When Ag_Pd in hexagonal PdRaO₃ (P6₃mc) (1 in 6) is calculated with DFT-HSE06 (remark: doubtful: it includes the strain energy of another functional's geometry), the ΔE_sub is 3.5 eV.
When W_Mo⁰ in tetragonal ordered Ta₃W₀.₅Mo₀.₅ (I4/mmm) (32-atom cell, from the pure elements) is calculated with DFT-HSE06 (remark: doubtful: it includes the strain energy of another functional's geometry), the E_f is 0.2 eV.
When triclinic ordered InP₀.₅Sb₀.₅ (P1) is calculated with DFT-r2SCAN, the unit cell dimension a is 6.220 Å, the b lattice parameter is 7.599 Å and the length of lattice vector c is 8.815 Å.
When hexagonal SnAgNb₄C₂ (P6̄m2) is calculated with DFT (LDA), the calculated bandgap energy is 0.0 eV.
We ran SCAN+rVV10 on orthorhombic PtIr₅Mo₂ (Amm2) and found that its electronic density of states near the Fermi level (within about 0.4 eV) is 0.661 states/eV per atom.
We ran DFT-PBEsol on In5GeS4 (I4/m) and found that its ΔHf is -0.4 eV/atom.
When the (112̄0) facet of rhombohedral Rh₄Zr₃Mg (R3̄m) (4.6 Å film) is calculated with DFT-r2SCAN, the mean nearest-neighbour distance is 2.605 Å, the distance between the top and bottom atomic planes of the slab is 2.624 Å and the min. internuclear distance is 2.525 Å.
We ran vdW-DF on the (110) surface of ScIrCoIn (F-43m) (4.4 Å film) (remark: doubtful: it includes the strain energy of another functional's geometry) and found that its surface energy is 1.4 J/m2.
When S_P (site 1 of 2) in triclinic In₆P₂As₃Sb (P1) (1 in 4) is calculated with MACE-MPA-0 (machine-learned potential), the ΔE_sub is -0.3 eV.
We ran DFT-HSE06 on a (100)-cut slab of CdK₂SiTe₄ (about 13 Å thick (on the ordered crystal's own axes), with Se for the outermost Te) and found that its CBM depth below vacuum is 3.4 eV.
When the (110) facet of tetragonal Bi₂Ni₂HfMg (I4̄2d) (6.5 Å film) is calculated with optB88-vdW (remark: doubtful: it includes the strain energy of another functional's geometry), the surface energy is 1.3 J/m2.
We ran DFT-PBEsol on the (101̄0) facet of hexagonal MoTaSi (P6̄2m) (6.0 Å film) and found that its electronic density of states near the Fermi level (within about 0.2 eV) is 0.631 states/eV per atom.
When Ga_Al⁰ in tetragonal Al₂GaZr (I4/mmm) (36-atom cell, from the pure elements) is calculated with DFT-HSE06 (remark: doubtful: it includes the strain energy of another functional's geometry), the E_f is 0.0 eV.
When P substituting for Ti in Ruddlesden–Popper Sr3Ti2O7 (I4/mmm) (1 in 8) is calculated with mBEEF (remark: doubtful), the net spin magnetization integrated over the cell is 0.333 μB and the largest local magnetic moment (spin contribution) is 0.193 μB.
When the (100) surface of Y2Pt2Sn (P4/mbm) (11.4 Å film) is calculated with N12 (remark: doubtful: it includes the strain energy of another functional's geometry), the surface energy is 1.4 J/m2.
We ran DFT-r2SCAN on trigonal In₂Pd₄Ti₃ (P3̄m1) and found that its ΔHf is -0.6 eV/atom.
When the (001) facet of tetragonal Nb₃Ti₄ (I4/mmm) (11.1 Å film) is calculated with MACE-MPA-0 (machine-learned potential), the surface energy is 2.3 J/m2.
When the (110) facet of tetragonal Co₅Fe (P4/mmm) (3.5 Å film) is calculated with DFT-PBEsol, the surface energy is 2.9 J/m2.
When a (112̄0)-cut slab of AuK₂Cs₃As₂ (about 9 Å thick (on the ordered crystal's own axes), with Cu for the outermost Au) is calculated with HISS+SOC (remark: doubtful: this k-mesh is coarse for a metal), the CBM depth below vacuum is 1.8 eV.
We ran DFT-PBEsol on Cu substituting for Co (site 7 of 7) in IrRh6Co7 (P3m1) (4.76% Cu) and found that its electronic density of states near the Fermi level (within about 0.4 eV) is 1.261 states/eV per atom, its spin polarization near EF is -7.24 %, its net spin magnetization integrated over the cell is 38.9 μB and its largest local magnetic moment (spin contribution) is 1.814 μB.
We ran HISS+SOC on the (100) facet of orthorhombic TaZrN₃ (Pnma) (11.4 Å film) and found that its calculated bandgap energy is 1.5 eV.
When Ni substituting for Pd in PdAl5 (I4/mcm) (1 in 8) is calculated with mBEEF, the electronic density of states near the Fermi level (within about 0.4 eV) is 0.255 states/eV per atom.
When Va_W⁰ (site 2 of 2) in trigonal W₂Nb₃TaC₃ (P3m1) (36-atom cell) is calculated with DFT-PBEsol, the electronic density of states near the Fermi level (within about 0.4 eV) is 0.454 states/eV per atom.
We ran DFT-HSE06 on the (001) facet of orthorhombic Ag₂Te₃ (Immm) (14.9 Å film) and found that its electronic density of states near the Fermi level (within about 0.2 eV) is 0.292 states/eV per atom.
When F_N in hexagonal MoNbN₂ (P6₃/mmc) (25% F) is calculated with DFT-r2SCAN, the unit cell dimension a is 2.892 Å and the relative change in mean atomic volume is 18.38 %.
When the (112̄0) facet of rhombohedral potassium hexafluoroiridate(V) (KIrF₆) (R3̄m) (15.2 Å film) is calculated with DFT-r2SCAN, the surface energy is 0.1 J/m2.
When cubic RuMg₂H₆ (Fm3̄m) is calculated with PBEsol+DMFT, the largest lasting magnetic moment of any d shell in the paramagnetic regime is 0.000 μB and the maximum instantaneous local moment of a d shell is 1.200 μB.
We ran r2SCAN+D3(BJ) on Nb2W2S7Te (P3m1) and found that its ΔHf is -1.0 eV/atom.
We ran DFT-r2SCAN on the (110) facet of monoclinic InAuMgCa (C2/m) (12.4 Å film) and found that its work function is 3.9 eV.
When W_Mo in orthorhombic MoZrSi (Pnma) (12.5% W) is calculated with DFT-r2SCAN, the electronic density of states near the Fermi level (within about 0.4 eV) is 0.424 states/eV per atom.
We ran DFT-PBEsol on Va_Pd⁰ (14-fold site) in rhombohedral Pd₄Ti₃ (R3̄) (28-atom cell) and found that its electronic density of states near the Fermi level (within about 0.4 eV) is 1.055 states/eV per atom.
When Na_Sn in monoclinic SnCu₂Te₃ (Cm) (1 in 5) is calculated with DFT-PBEsol, the electronic density of states near the Fermi level (within about 0.4 eV) is 0.347 states/eV per atom.